B3LYP-D4/C-PCM with no outer waters predicts that aqueous [Ga(C2H7O7P2)(H2O)4]²⁺ (octahedral, singlet, ligand bound by 2 phosphoryl O, protonated at alcohol O and phosphoryl O ×3; ligand, in any protonation state: 1-hydroxyethane-1,1-diphosphonate) has a shortest bond length from Ga to the ligand's phosphoryl O of 1.933 Å, a longest bond length from Ga to the ligand's phosphoryl O of 1.966 Å, a minimum Ga–O(H2O) bond distance of 2.011 Å and a largest Ga–Ow bond distance of 2.018 Å.